DFT results

According to TASK, a vacant Si site near the boundary between Si4O5N2 and a Si(001) substrate (Δz = 1.8 Å into Si from interface 2, site with coordination 4 (all Si)) (remark: one site in one model; shallow levels aren't counted; includes a wider rearrangement of the stack) has an equilibrium charge state at EF = E_VBM of Si of 0.00 e and a charge state of lowest formation energy at the Si conduction band minimum of -1 e.
At the r²SCAN+rVV10 level, polar orthorhombic Pca2₁ ZrO2 with an O vacancy at the 180° domain wall on (010) (tetragonal mode in antiphase across the wall, in-register polar layers (Pbca-like), +2 charge state, defect position (0.25, 0.75, 0.25) in nonpolar parent cell units, O site of coordination number 3, one defect every 54 Å² of wall, wall motion via oxygen crossing the cation layer) (remark: not checked against measurements) shows a clean-wall barrier for an equal wall area of 0.656 eV.
According to scalar-relativistic PBE0, the isolated neutral Hg–Pb diatomic system (lowest electronic state found, relative to the separated-atom limit) (remark: not checked against measurements; lacks spin-orbit coupling, which matters here) has a pair interaction energy at an interatomic distance of 2 Å of 5.420 eV, a pair interaction energy at an interatomic distance of 2.2 Å of 1.859 eV, a pair interaction energy at an interatomic distance of 2.4 Å of 0.354 eV, a pair interaction energy at an interatomic distance of 2.6 Å of -0.230 eV and a pair interaction energy at an interatomic distance of 2.8 Å of -0.406 eV.
At the PBEsol on HSE06 geometries level, a substitutional Co dopant (Co_Si) in Si-I (charge -1, spin 1, about Cs symmetry, nucleus: Si with 4 Si at 2.33 to 2.36 Å, 3.89 Å from the atom with the most spin, mean of 4 alike) (remark: the isotropic part lacks core polarization) shows a ²⁹Si a_iso of -8.52 MHz and a ²⁹Si anisotropic HFCC A_aniso (A∥ = A_iso + 2A_aniso) of -1.25 MHz.
According to r2SCAN meta-GGA, a Zn atom (neighbours O at 1.86, 1.94 and 1.98 Å; nearest metal Zn at 2.62 Å; 2.21 Å from the defect) at an O vacancy holding one H (charge 0; as H on metal; the missing O was bonded to 1 In and 2 Zn; nearest metals In at 1.7 Å, Zn at 2.2 Å, Zn at 2.5 Å, Zn at 2.6 Å and Zn at 3.1 Å) in amorphous oxide of In and Zn in the atomic ratio 1:5 (remark: a learned potential made the glass; this form is never the stable one in HSE06) has a site-projected s spin magnetisation (PAW sphere) of 0.002 electrons, a p component of the local spin magnetization in the PAW sphere of 0.020 electrons and an on-site d spin population (PAW sphere) of 0.018 electrons.
According to detailed balance with unit sticking on optB88-vdW//rev-vdW-DF2, cyclo[C(CHCH2)CHCHCHCHCH] adsorbed on Ru(10-15) (remark: the same calculation in rev-vdW-DF2 missed its lab check on binding energies) has a log10(kd/s⁻¹) for desorption at 200 °C of -19.9, a log10(kd/s⁻¹) for desorption at 300 °C of -13.1 and a log10(kd/s⁻¹) for desorption at 400 °C of -8.3.
According to optB88-vdW//r²SCAN+rVV10, the reaction O-H* + Mo(C6H6)2 → O-Mo(C6H6)(C6H6·H)* at a full inhibitor layer of bis(dimethylamino)dimethylsilane (bound by SiMe2(NMe2)2 + H* → SiC4H12N* + C2H7N; 2.1 per nm²), less one molecule per cell, on amorphous SiO2 surface bearing 4.1 OH groups per nm² (slab cell with a surface area of 1.45 nm²) (remark: not checked against measurements; a structure isn't fully relaxed; one patch of a glass that a learned potential made; the reference layer relaxed to a lower form; the slab has a lower form) has an energy of the adsorbed products relative to the separated reactants of -0.73 eV.
At the ωB97M-V//ωB97X-D3(BJ) level, the gas-phase dissociation TeHEt⁻ (in loosely held pieces) → TeEt + H⁻ (remark: not checked against measurements) shows a reaction energy for dissociation at 0 K of 1.93 eV.
According to RPBE//r²SCAN+rVV10, the etch reaction ZnCl2(s) + 2 CO(g) → ZnCl2(CO)2(g) of ZnCl2 bulk [Pna21] (remark: only r2SCAN+rVV10 has a lab check's verdict) has a ΔE_rxn per atom removed (overall reaction) of 0.42 eV.
According to HSE06-D3//r²SCAN+rVV10, AlMe3 adsorbed on AlN(0001), with OH on three in four of the top Al atoms and H2O on the rest (coverage 1.00 × 10¹⁴ cm⁻², molecular state) (remark: not checked against measurements; the slab has an unscreened polarization field; counts from the monomer, though the vapour can be largely dimers; the surface is metastable, as it has a lower form) has an adsorption energy E_ads (negative = exothermic) of -1.39 eV.
At the r2SCAN meta-GGA level, an O atom (bonded to 2 In, 1 Ga and 1 Zn; 2.95 Å from the defect) at an O vacancy holding one H (charge +1; as H on metal; the missing O was bonded to 1 In, 1 Ga and 1 Zn; nearest metals Ga at 1.7 Å, Zn at 2.1 Å, In at 2.3 Å, Zn at 2.8 Å and Zn at 3.0 Å) in InGaZnO4 in the amorphous phase (remark: such values missed their lab check; a learned potential made the glass) shows a ¹⁷O QCC (C_Q) of 3.40 MHz and an EFG tensor asymmetry of 0.88.
At the HISS + transition-state theory with r²SCAN prefactors level, interstitial H in amorphous In-Ga oxide (In:Ga = 1:2) (mean over samples) (remark: a learned potential made the glass; the activation energy is too high, to judge by measurements) shows an activation energy of the defect's diffusivity at charge +1, 100 to 400 °C of 1.48 eV.
At the r²SCAN+rVV10 in VASP level, a cluster of 4 In atoms on a MoS2 monolayer (lowest-lying isomer found, unreacted with the support) (remark: this method missed its lab check; a larger cell may hold a lower, longer shape) shows a mean adsorption energy per atom relative to free atoms (positive = exothermic) of 1.80 eV.
At the G₀W₀@r²SCAN + r²SCAN relaxation energies level, P substituting for Ca (P_Ca) in fluorite CaF2 (remark: an unsure finite-size correction; the host's gap may be too narrow; not converged with the cell's size; not checked against measurements) shows a (3+/1+) charge transition level above the VBM of 5.19 eV.
At the r²SCAN+rVV10 on rev-vdW-DF2 geometries level, an ordered monolayer of the phosphonic acid C11H26NO3P (R-PO(OH)2 → RPO3H* + ½ H2, R = 11-aminoundecyl) on bare Cu(111) substrate (remark: not checked against measurements; a small difference, which magnifies errors) shows a differential reaction energy per molecule from 3.64 to 4.55 molecules/nm² (negative = favorable) of -2.4 eV and a differential reaction energy per molecule from 4.55 to 5.21 molecules/nm² (negative = favorable) of -2.8 eV.
According to optB88-vdW//rev-vdW-DF2, the reaction Al(Me-amd)(CH3)2* → Al(Me-amd)(CH3)* + CH3* on Ni(111) (Me-amd: N,N'-dimethylacetamidinate) (remark: this method puts whole depositions too far uphill) has a surface reaction energy ΔE, each adsorbate in its own cell of -0.32 eV.